Simulation summary

An O atom (bonded to 1 In, 2 Ga and 1 Zn; 2.71 Å from the defect) at an O vacancy holding one H (charge -1; as H on metal; the missing O was bonded to 1 In, 1 Ga and 1 Zn; nearest metals In at 1.7 Å, Ga at 1.8 Å, Zn at 2.1 Å, Zn at 2.8 Å and Ga at 3.1 Å) in a-InGaZnO4 cooled at a rate of 3 × 10¹² K/s was studied in LAK on r²SCAN geometries (remark: such values missed their lab check; a learned potential made the glass; metals trap two of the electrons, and in HSE06 such forms are almost never as stable as charge +1), where its nuclear quadrupole coupling constant C_Q of ¹⁷O equals -4.53 MHz.